Calculated properties

Q: What does DFT (r2SCAN) give for a vacancy–silicon defect pair (V(O)–Si(Y)) in cubic Y2O3 (space group Ia-3) (charge state +1, C1 symmetry)?
A: The interatomic distance d_Si–O from the defect Si, averaged over 3 adjacent O atoms is 1.733 Å and the total spin moment m_spin is 0 μ_B.